First-principles data

formula  case  theory  remark  result
bare Ir(111)  Cl atom (bonded to W, and to Ir of the surface; one of 4 alike) of intact adsorbed WCl6, coverage 0.98 per nm²  RPBE ΔSCF on r2SCAN+rVV10 geometries  its lab check passed, but had no case like this; at best metastable, as a reacted form is lower  EB(Cl 2p3/2) (EF = 0, calibrated to one experimental line) 198.24 eV
OH/H-terminated AlN(10-10) (one OH on each top-layer Al, one H on each top-layer N)  Cl atom (bonded to Al; accepting an H bond from O; one of 3 alike) of intact adsorbed AlCl3, adsorbed at an areal density of 1.08/nm²  HSE06 ΔSCF on r2SCAN+rVV10 geometries  its lab check passed, but had no case like this; the surface is metastable, as it has a lower form; a bond of the surface opens  Cl 2p3/2 binding energy (referenced to the vacuum level of the adsorbate-free surface, calibrated to one measured line) 203.57 eV
TMS-functionalized α-cristobalite SiO2(101) with 2.4 O-TMS and 2.4 OH per nm²  Cl atom (bonded to Al; one of 2 alike) of intact adsorbed AlMeCl2, adsorbed at an areal density of 0.61/nm²  r2SCAN ΔSCF on r2SCAN+rVV10 geometries  its lab check passed, but had no case like this; one of several forms of this termination  Cl 2p3/2 binding energy (referenced to the vacuum level of the adsorbate-free surface, calibrated to one measured line) 203.64 eV
pristine tantalum (110) substrate  Cl atom (in BCl2; bonded to B, and to 3 Ta of the surface) of the adsorbed product of the step BCl3 → BCl2* + Cl*, adsorbed at an areal density of 0.81/nm²  PBEsol ΔSCF on r2SCAN+rVV10 geometries  its lab check passed, but had no case like this; the product may have lower forms  EB(Cl 2p3/2) (EF = 0, calibrated to one experimental line) 200.22 eV